Computed values

Compound & Symmetry & Case & experiment & Method & Remark & Result \\
\hline
TmCuGe & P6$_3$/mmc, #194 & conduction-band electrons & - & HSE06 & - & thermopower at 900 K for a doping level of 1e+18 cm⁻³ -28 μV K⁻¹; thermopower at 900 K for a doping level of 1e+19 cm⁻³ -28 μV K⁻¹; thermopower at 900 K for a doping level of 1e+20 cm⁻³ -29 μV K⁻¹; thermopower at 900 K for a doping level of 1e+21 cm⁻³ -32 μV K⁻¹ \\
CaMoO$_4$ (calcium molybdate) & I4$_1$/amd, #141 & - & - & r2SCAN & - & wavenumber of the most intense infrared band 837 cm^-1; intensity of the strongest IR band 1920 km/mol; total IR intensity 3840 km/mol; highest infrared-active longitudinal optical mode frequency 949 cm^-1 \\
L12 ScIr$_3$ & Pm$\bar{3}$m, #221 & - & - & r2SCAN & - & rate of change of the top mode's frequency with pressure 2.2 cm-1/GPa; Grueneisen coefficient of the highest-lying vibrational mode 2.22; minimum mode Grüneisen parameter for frequencies at or above 50 cm-1 2.22; volumetric elastic modulus 264 GPa \\
NaCr$_3$O$_8$ & C2/m, #12 & - & - & r²SCAN+U & - & magnetic moment per atom 0.00 μB per atom \\
Y3BiO6 & Cmc21 & electrons & - & HSE06+SOC & - & thermopower at 300 K for a doping level of 1e+18 cm⁻³ -496 μV K⁻¹; thermopower at 300 K for a doping level of 1e+19 cm⁻³ -302 μV K⁻¹; thermopower at 300 K for a doping level of 1e+20 cm⁻³ -129 μV K⁻¹; thermopower at 300 K for a doping level of 1e+21 cm⁻³ -35 μV K⁻¹ \\
Li$_2$Ta$_4$O$_{11}$ & R$\bar{3}$c, #167 & - & - & r2SCAN & - & vibrational free energy F$_{vib}$ at T = 50 K 69 meV atom⁻¹; vibrational free energy F$_{vib}$ at T = 100 K 67 meV atom⁻¹; vibrational free energy F$_{vib}$ at T = 200 K 58 meV atom⁻¹; vibrational free energy F$_{vib}$ at T = 298 K 42 meV atom⁻¹; vibrational free energy F$_{vib}$ at T = 600 K -44 meV atom⁻¹; vibrational free energy F$_{vib}$ at T = 1000 K -212 meV atom⁻¹ \\
Cu$_2$HgGeSe$_3$S & Cm, #8 & - & - & r2SCAN & - & Ge rms displacement from equilibrium along a, ⟨u_a²⟩^(1/2), at 298 K 0.101 Å; RMS atomic displacement (Ge, b axis, 298 K) 0.093 Å; rms thermal displacement of Ge atoms parallel to c at 298 K 0.099 Å; Se rms displacement from equilibrium along a, ⟨u_a²⟩^(1/2), at 298 K 0.112 Å; RMS atomic displacement (Se, b axis, 298 K) 0.101 Å; rms thermal displacement of Se atoms parallel to c at 298 K 0.114 Å \\
RbCeS$_2$ & R$\bar{3}$m, #166 & - & - & r²SCAN+rVV10 & - & rms thermal displacement of Rb atoms parallel to c at 298 K 0.112 Å; 298 K rms displacement ⟨u_⊥c²⟩^(1/2) of rubidium atoms 0.132 Å; rms thermal displacement of Ce atoms parallel to c at 298 K 0.100 Å; 298 K rms displacement ⟨u_⊥c²⟩^(1/2) of cerium atoms 0.080 Å; rms thermal displacement of S atoms parallel to c at 298 K 0.101 Å; 298 K rms displacement ⟨u_⊥c²⟩^(1/2) of sulfur atoms 0.095 Å \\
YCrSeO$_6$ & P$\bar{3}$1c, #163 & evaluated at temperature T = 300 K & - & r²SCAN+U & - & phonon frequency below which 50% of the heat is carried for a grain size of 100 nm 109 cm^-1; phonon frequency below which 90% of the heat is carried for a grain size of 100 nm 328 cm^-1 \\
ZnTiSb$_2$O$_6$ & P1, #1 & - & - & r2SCAN & - & main Raman peak position 69 cm^-1; percentage contribution of the strongest mode to the total integrated Raman intensity 22; absolute Raman scattering efficiency of the strongest line 580 ×10⁻⁹ per cm per sr; differential Raman cross section per unit volume summed over all lines 2600 ×10⁻⁹ per cm per sr; average ion-clamped dielectric constant 4.99 \\
Ge$_2$TeS$_2$ & Cc, #9 & evaluated at temperature T = 300 K & - & r²SCAN+rVV10 & - & a-axis lattice thermal conductivity 0.75 W m⁻¹ K⁻¹; lattice thermal conductivity along [010] 0.75 W m⁻¹ K⁻¹; lattice part of the thermal conductivity along c 0.73 W m⁻¹ K⁻¹ \\
ZrTiO$_4$ (zirconium titanate) & P2/c, #13 & - & - & r2SCAN & - & explicit (electron-phonon) part of the temperature derivative of the energy gap at 300 K -0.45 meV/K; fixed-lattice el-ph contribution to ΔE$_g$(ZPR) -484 meV; fixed-lattice el-ph ΔE$_g$(300 K) including ZPR -542 meV \\
Sc$_4$GeTe$_3$ & Cmmm, #65 & - & - & r2SCAN & - & Te rms displacement from equilibrium along a, ⟨u_a²⟩^(1/2), at 298 K 0.087 Å; RMS atomic displacement (Te, b axis, 298 K) 0.089 Å; rms thermal displacement of Te atoms parallel to c at 298 K 0.088 Å \\
In2TeO6 & P321 & electrons & - & r²SCAN+SOC & - & thermopower at 300 K for a doping level of 1e+18 cm⁻³ -312 μV K⁻¹; thermopower at 300 K for a doping level of 1e+19 cm⁻³ -135 μV K⁻¹; thermopower at 300 K for a doping level of 1e+20 cm⁻³ -35 μV K⁻¹ \\
sulvanite-type copper vanadium selenide & - & V(2p) photoemission peak, reference: vanadium, in space group 229 & - & r2SCAN & - & binding energy with respect to the top of the valence band 513.71 eV; core-level shift (CLS) 1.61 eV; initial-state shift 1.12 eV; final-state contribution to the core-level shift 0.50 eV \\
monoclinic Cs2NaAsO4 & No. 11 & at 300 K & - & r2SCAN & - & phonon frequency below which 50% of the heat is carried for a grain size of 100 nm 34 cm^-1; phonon frequency below which 90% of the heat is carried for a grain size of 100 nm 114 cm^-1 \\
CaAl$_2$O$_4$ (monocalcium aluminate) & P2$_1$/m, #11 & conduction-band electrons & - & r²SCAN+SOC & - & thermopower at 900 K for a doping level of 1e+18 cm⁻³ -760 μV K⁻¹; thermopower at 900 K for a doping level of 1e+19 cm⁻³ -561 μV K⁻¹; thermopower at 900 K for a doping level of 1e+20 cm⁻³ -363 μV K⁻¹; thermopower at 900 K for a doping level of 1e+21 cm⁻³ -169 μV K⁻¹ \\
A15 Nb$_3$Ir & - & - & - & r2SCAN & - & ħω_p 4.2 eV; ⟨v_F²⟩^(1/2) 0.46 ×10⁶ m/s; ħω_ln 18 meV; Allen–Dynes root-mean-square phonon frequency ω$_2$ 20 meV; λ⟨(ħω)²⟩ 200 meV²; phonon energy at 50% of the integrated e-ph coupling strength λ 18 meV \\
CuNbTe2 & P21/m & - & - & r2SCAN & - & rate of change of the top mode's frequency with pressure 2.2 cm-1/GPa; Grueneisen coefficient of the highest-lying vibrational mode 0.59; minimum mode Grüneisen parameter for frequencies at or above 50 cm-1 0.59; volumetric elastic modulus 68 GPa \\
C15 Laves phase BaPd2 & Fd-3m & - & - & r2SCAN & - & 1D u$_{rms}$(Ba) at 298 K 0.109 Å; 1D u$_{rms}$(Pd) at 298 K 0.098 Å \\
ZrSe & Pnma & - & - & r2SCAN & - & vibrational free energy F$_{vib}$ at T = 50 K 31 meV atom⁻¹; vibrational free energy F$_{vib}$ at T = 100 K 28 meV atom⁻¹; vibrational free energy F$_{vib}$ at T = 200 K 10 meV atom⁻¹; vibrational free energy F$_{vib}$ at T = 298 K -18 meV atom⁻¹; vibrational free energy F$_{vib}$ at T = 600 K -148 meV atom⁻¹; vibrational free energy F$_{vib}$ at T = 1000 K -380 meV atom⁻¹ \\
CaMn(SeO4)2 & I-4m2 & - & - & r²SCAN+U and HSE06 & - & max. longitudinal piezo coefficient e 0.34 C m⁻²; largest longitudinal piezoelectric modulus d 4.2 pC/N; highest piezoelectric d constant for shear deformation 10.4 pC/N; absolute value of the hydrostatic piezoelectric modulus d$_h$ 0.0 pC/N; largest longitudinal open-circuit electric field per unit uniaxial stress 44.8 mV m/N; largest squared thickness coupling factor 0.9 % \\
mawbyite (PbFe$_2$(AsO$_4$)$_2$(OH)$_2$) & - & - & PbFe2(AsO4)2(OH)2 (carminite, Cccm): refractive index 2.07 (at 589 nm, middle principal value), size of the birefringence 0.01 (single crystal, at 589 nm) & HSE06 & - & high-frequency dielectric constant 3.94; index of refraction 1.99; double refraction 0.098; electronic zero-frequency reflectivity R(0) 0.109; α$_e$ 23.4 Å³ per formula unit \\
Sr-celsian (strontium aluminosilicate) & C2/c, #15 & Si(2p3/2) photoemission peak & - & HSE06 & - & binding energy with respect to the top of the valence band 98.39 eV \\
BaCa2Sb2 & P-3m1 & holes & - & r²SCAN+SOC & - & max. power factor/τ (T = 300 K) 6.6 ×10¹⁰ W/(m K² s); max. power factor/τ (T = 600 K) 18 ×10¹⁰ W/(m K² s); max. power factor/τ (T = 900 K) 24 ×10¹⁰ W/(m K² s) \\
BaCu$_2$GeS$_4$ & P3$_1$21, #152 & evaluated at temperature T = 300 K & - & r2SCAN & - & a-axis lattice thermal conductivity 1.9 W m⁻¹ K⁻¹; lattice thermal conductivity along [010] 1.9 W m⁻¹ K⁻¹; lattice part of the thermal conductivity along c 1.7 W m⁻¹ K⁻¹ \\
MoAl$_5$ & P6$_3$22, #182 & - & - & r2SCAN & - & EPC constant λ 0.16; percentage of the electron-phonon coupling constant λ from the three lowest branches 11 %; superconducting T$_c$ 0.00 K; anisotropic T$_c$ 0.00 K; phonon-enhanced Sommerfeld coefficient 2.6 mJ/(K² mol of formula units); spin-summed Fermi-level DOS 0.16 per eV per atom \\
NbRuSb half-Heusler & - & conduction-band electrons & - & r²SCAN+SOC & The undoped crystal's own electrons and holes change the coefficient by 10 μV/K or more up to 10¹⁸ per cm³ at 600 K and up to 10¹⁹ at 900 K, and the second set's often at heavier doping and lower temperature too. Those values hang on the gap, and on giving electrons and holes the same relaxation time. HSE06 gives these bands a gap of 1.00 eV & thermopower at 900 K for a doping level of 1e+18 cm⁻³ -127 μV K⁻¹; thermopower at 900 K for a doping level of 1e+19 cm⁻³ -280 μV K⁻¹; thermopower at 900 K for a doping level of 1e+20 cm⁻³ -215 μV K⁻¹; thermopower at 900 K for a doping level of 1e+21 cm⁻³ -105 μV K⁻¹ \\
SrMg$_2$P$_2$ & P$\bar{3}$m1, #164 & hole carriers & - & HSE06+SOC & - & thermopower at 900 K for a doping level of 1e+18 cm⁻³ 711 μV K⁻¹; thermopower at 900 K for a doping level of 1e+19 cm⁻³ 513 μV K⁻¹; thermopower at 900 K for a doping level of 1e+20 cm⁻³ 318 μV K⁻¹; thermopower at 900 K for a doping level of 1e+21 cm⁻³ 141 μV K⁻¹ \\
CsCuUS3 & Cmcm & - & - & r²SCAN+rVV10 & - & E$_f$ -1.51 eV per atom \\
CaNi$_2$P$_2$ & I4/mmm, #139 & - & - & r2SCAN & - & temperature coefficient of resistance (TCR) at 300 K 0.38 % per K; volume resistivity at 77 K 1.8 uOhm cm; 300 K resistivity of a 8 nm line along the most conductive of the three axes 20 uOhm cm; current-weighted electron mean free path at 300 K 9.9 nm; Drude relaxation time at 300 K 16 fs; electronic contribution to the thermal conductivity at 300 K (Wiedemann–Franz law) 52 W m⁻¹ K⁻¹ \\
stannite Ag$_2$CdGeSe$_4$ & I$\bar{4}$2m, #121 & - & - & r²SCAN+SOC & The undoped crystal's own electrons and holes change the coefficient by 10 μV/K or more up to 10¹⁹ per cm³ at 600 K and up to 10²⁰ at 900 K, and the second set's often at heavier doping and lower temperature too. Those values, of which some even have their sign reversed, hang on the gap, and on giving electrons and holes the same relaxation time. r2SCAN usually makes a gap too narrow. HSE06 gives these bands a gap of 0.81 eV & undoped thermopower at 300 K with ∇T along a -372 μV K⁻¹; undoped thermopower at 600 K with ∇T along a -182 μV K⁻¹; undoped thermopower at 900 K with ∇T along a -120 μV K⁻¹; intrinsic Seebeck coefficient along the c axis at 300 K -349 μV K⁻¹; intrinsic Seebeck coefficient along the c axis at 600 K -180 μV K⁻¹; intrinsic Seebeck coefficient along the c axis at 900 K -135 μV K⁻¹ \\